* ZnPd$_{4}$Zr$_{5}$ in P4/mmm, no. 123: r2SCAN position of the reflectivity dip 400 nm, reflectance at the dip 30 %